Simulation summary

Sn2CoCa (P4/nmm), at 6 GPa by DFT-PBEsol => volume 19.9 Å³/atom
CsH (Pm-3m), +3% biaxial strain in the (111) plane by DFT-PBEsol (remark: without LO-TO splitting) => maximum zone-center phonon frequency (no LO-TO splitting) 411 cm^-1
CdMgSe2 (P-4m2) by DFT (r2SCAN) => me* 0.17 m_e
Co2IrNi3Ga2 (P-4m2), +0.75% biaxial strain in the (001) plane by AM05 => calculated band gap 0.00 eV
Sn4P5N3 (R3) by DFT (LDA) => DOS within ~0.4 eV of EF 0.263 states/eV per atom
SnLi8 (I4/mmm) by r2SCAN+rVV10 => DOS within ~0.2 eV of EF 0.332 states/eV per atom
Pb3O4 (Pbam), at 6 GPa by DFT (LDA) => harmonic mean of the directional hole effective masses 0.346 m_e
Ta2Cr (I4/mmm), -0.5% uniaxial strain along [110] by PBEsol+DMFT => maximum long-time d-shell magnetic moment in the paramagnetic phase 0.303 μB, instantaneous d-shell moment (maximum over sites) 1.868 μB, quasiparticle mass renormalisation 1.170